Calculated properties

cubic PbCdPd$_6$ (Fm$\bar{3}$m, cubic) by DFT-PBEsol => ρ(300 K) 20.1 μΩ-cm
tetragonal Be$_2$Pt$_2$AcC (I4/mmm, tetragonal) by DFT-r2SCAN => ρ(300 K) 8.8 μΩ-cm
Cu3In2Al (P6/mmm) by DFT-PBEsol => ρ(300 K) 9.0 μΩ-cm
tetragonal RhY$_2$H$_2$ (I4/mmm, tetragonal) by DFT-PBEsol => ρ(300 K) 10.9 μΩ-cm
SrRh2Si2 (I4/mmm) by DFT-r2SCAN => ρ(300 K) 16.4 μΩ-cm
YCdGe (I4/mmm) by DFT-r2SCAN => ρ(300 K) 18.0 μΩ-cm
orthorhombic RhCa$_4$Li$_3$N$_4$ (Cmmm, orthorhombic) by DFT-r2SCAN => ρ(300 K) 12.3 μΩ-cm
rhombohedral strontium subnitride (R$\bar{3}$m, rhombohedral) by DFT-PBEsol => ρ(300 K) 9.3 μΩ-cm
tetragonal Rh$_2$RaSi$_2$ (I4/mmm, tetragonal) by DFT-PBEsol => ρ(300 K) 19.1 μΩ-cm
Li3NiSi (R3m) by DFT-PBEsol => ρ(300 K) 11.4 μΩ-cm
RbPtAs (P213) by DFT-r2SCAN => ρ(300 K) 46.3 μΩ-cm
cubic SnPtMg (F$\bar{4}$3m, cubic) by DFT-r2SCAN => ρ(300 K) 7.1 μΩ-cm
tetragonal Os$_2$LaGe$_2$ (I4/mmm, tetragonal) by DFT-r2SCAN => ρ(300 K) 24.5 μΩ-cm
Y2PSe (P4/mmm) by DFT-r2SCAN => ρ(300 K) 17.3 μΩ-cm
cubic IrCaAs (P2$_1$3, cubic) by DFT-r2SCAN => ρ(300 K) 43.8 μΩ-cm
orthorhombic ZnPtSc (Cmcm, orthorhombic) by DFT-PBEsol => ρ(300 K) 14.2 μΩ-cm